- non-crystalline SiO2 with 4.1 surface OH groups per square nanometer, reaction O-[C4H12NSi]* + MoOCl4 → O-MoCl4(O[C4H12NSi])* at a full inhibitor layer of bis(dimethylamino)dimethylsilane (bound by SiMe2(NMe2)2 + H* → SiC4H12N* + C2H7N; 2.1 per nm²), less one molecule per cell,, 1.45 nm² cell: HSE06-D3(BJ)//r2SCAN+rVV10 (remark: not checked against measurements; its electronic state is in doubt; one patch of a glass that a learned potential made; the reference layer relaxed to a lower form; the slab has a lower form) transition-state energy (relative to the separated reactants) 1.83 eV